First-principles data

Crystal; System; Functional; Remark; Result
ZnTe (F-43m) with N on 6.25% of the Te sites (1.1×10²¹ cm⁻³); periodic array of neutral dopants, at the undoped r2SCAN+rVV10 lattice, no spin-orbit coupling; TASK on r2SCAN geometries; not checked against measurements; "height of the valence-band maximum (VBM) above the Fermi energy 0.211 eV; height of the conduction-band minimum (CBM) above the Fermi energy 2.199 eV"
Si–H oxidation in SiH(SiH3)(OH)–H (Si cluster model) by H2O2(aq); 3 further explicit waters, etchant at 1 mol/L, multistep oxidation; ωB97M-V/C-PCM//B3LYP-D4; "this method missed its lab check; in ωB97M-V/SMD it lies below a neighboring minimum, so is no barrier from that side"; G_rel of the Si–O bond-forming, H-transfer transition state TS1 (25 °C, zero at separated reactants) 74.4 kJ mol⁻¹
uncoated MgO(100) substrate; ordered monolayer of the carboxylic acid C13H26O2 (R-COOH → RCOO* + H*, R = dodecyl, H* on a surface anion), 3.79 molecules per nm², 1 per cell; rev-vdW-DF2; not checked against measurements; "monolayer formation energy per molecule from the uncoated substrate and the vapor (negative values favorable) -2.30 eV; reaction energy per unit area relative to the uncoated surface and gas-phase molecules (negative = favorable) -8.7 eV/nm²"
zinc-blende GaAs; nearest-neighbor C_As–As_Ga pair, charge 0, C3v symmetry, local vibrational mode: the 2nd highest of 2; HSE06 at r2SCAN's lattice; -; vibrational wavenumber in the harmonic approximation using a cell with 64 sites and a single k point 465 1/cm
amorphous HfO2 with 6.7 F per nm²; "surface Hf atom (bonded to 3 O and 4 F, and to N of the adsorbate; 2.6 Å below the adsorbate-free surface's top heavy atom) beside intact adsorbed SiMe2(NMe2)2, coverage 0.84 per nm²"; r2SCAN ΔSCF on r2SCAN+rVV10 geometries; "its lab check passed, but had no case like this; one small patch, and a learned potential made the glass; the surface is metastable, as it has a lower form; less sure for a transition metal in a compound"; "ΔEB(Hf 4f7/2) relative to the substrate line 0.82 eV; Hf 4f7/2 core-level shift excluding final-state screening, relative to the same line of the substrate 0.74 eV; screening component of the substrate-referenced hafnium 4f7/2 binding-energy shift 0.08 eV"
a-InGaO (In:Ga = 1:1); "In atom (bonded to 5 O; 3.76 Å from the defect) at an O vacancy (charge 0; the missing O was bonded to 2 In and 1 Ga; nearest metals Ga at 1.6 Å, In at 2.0 Å, In at 2.3 Å, In at 3.6 Å and In at 3.7 Å)"; LAK on r2SCAN geometries; "such values missed their lab check, which had only other elements; a learned potential made the glass; the sign means little, as η is near 1"; ¹¹⁵In C_Q 144 MHz
α-Al2O3; nearest-neighbor Y_Al–C_O pair, charge 0, spin 1, about C1 symmetry, nucleus: O with 4 Al at 1.85 to 1.97 Å, 2.65 Å from the atom with the most spin; r2SCAN on HSE06 geometries; -; "CQ(¹⁷O) 2.06 MHz; Voronoi spin population of the atom 0.048 electrons"
the gas-phase protolysis W(CH3)5Cl + HCl → W(CH3)4Cl2 + CH4; -; ωB97M-V//ωB97X-D3(BJ); this method missed its lab check on transition metals' reaction enthalpies; "reaction enthalpy ΔHr (298 K) -131.8 kJ mol⁻¹; ΔG_rxn (100 °C, 1 bar) -128.9 kJ mol⁻¹; ΔG_rxn (200 °C, 1 bar) -127.8 kJ mol⁻¹; ΔG_rxn (300 °C, 1 bar) -126.5 kJ mol⁻¹; ΔG_rxn (400 °C, 1 bar) -125.0 kJ mol⁻¹"